First-principles data

compound, space group, theory, states at the Fermi level [per eV per atom]
Zr2NiPd, Amm2, r²SCAN, 0.53
BaSrInGa, Amm2, r²SCAN, 0.70